Simulation summary

[hybrid DFT (HSE06)] Mg₂Hf₂Zn₃Cd (space group Fmmm): calculated energy gap = 0.00 eV
[hybrid DFT (HSE06)] RbSbF₃Br (space group P1̄): calculated energy gap = 4.81 eV
[DFT-PBEsol] NbAu₂(001) slab (space group Cmcm), 4.8 Å slab: calculated energy gap = 0.00 eV
[optPBE-vdW] CuAsTe₃ (space group Cmc2₁) (remark: doubtful: the gap is so narrow that the bands may be crossed or inverted): calculated energy gap = 0.06 eV
[hybrid DFT (HSE06)] SnGe₃Se₃Te (space group Cm): calculated energy gap = 0.68 eV
[HSE03] YbAu₂Si₂ (space group I4/mmm): calculated energy gap = 0.00 eV
[HSEsol] TiCu₂(010) slab (space group Cmcm), 9.0 Å slab: calculated energy gap = 0.00 eV
[hybrid DFT (HSE06)] MnAu₄Ag(110) slab (space group P4/mmm), 9.5 Å slab (remark: not the ground state): calculated energy gap = 0.00 eV
[DFT-PBEsol] ScZr₄Co₅(110) slab (space group P4/mmm), 8.9 Å slab: calculated energy gap = 0.00 eV
[DFT-PBEsol] Sr2Pd2Zn3 (space group C2/m), (010) surface, 10.3 Å film: calculated energy gap = 0.00 eV
[HSE12s] LuFe2Si2 (space group I4/mmm), (100) surface, 7.7 Å film: calculated energy gap = 0.00 eV
[HSE06+D3(BJ)] Li2ThBr6 (space group P-31m) (remark: doubtful: the k-points may have missed a band edge, or a crossing of bands): calculated energy gap = 5.38 eV
[DFT (LDA)] LaSb₂ (lanthanum diantimonide) (space group P4/nmm), (100)-oriented surface, 13.6 Å slab: calculated energy gap = 0.00 eV; vs experiment: bulk LaSb2 (Cmce): band gap = 0 eV (a metal, no gap)
[DFT (r2SCAN)] WAgCu, slab model of the (100) surface, thickness ~11 Å, Au replacing the outermost Ag atoms: calculated energy gap = 0.00 eV
[HISS] MgHg₂Te₃(010) slab (space group Cc), 13.7 Å slab: calculated energy gap = 1.79 eV
[hybrid DFT (HSE06)] Cs₃RbPb₄Br₁₂ (space group Im3̄m): calculated energy gap = 2.34 eV
[mBEEF] GdCr₂Si₂(100) slab (space group I4/mmm), 5.7 Å slab (remark: doubtful): calculated energy gap = 0.00 eV
[optB86b-vdW] VPO₅ (oxovanadium(V) phosphate) (space group P4/nmm), ultrathin sheet, 2L: calculated energy gap = 1.56 eV
[HSE12s] BaSr₂S₃ (space group C2/c): calculated energy gap = 3.31 eV
[r2SCAN+D3(BJ)] InGa5Se5S (space group Cm): calculated energy gap = 1.37 eV
[HSEsol] CoCu₂Al₈(001) slab (space group C2/m), 14.9 Å slab: calculated energy gap = 0.00 eV
[HISS+SOC] HgAsP(112̄0) slab (space group R3m), 3.5 Å slab: calculated energy gap = 0.00 eV
[DFT-PBEsol] Cu₂HfS₂Se(100) slab (space group C2/m), 9.2 Å slab: calculated energy gap = 0.81 eV
[HSE03] Hf₂CSe(112̄0) slab (space group R3m), 5.1 Å slab (remark: doubtful: the gap is so narrow that the bands may be crossed or inverted): calculated energy gap = 0.09 eV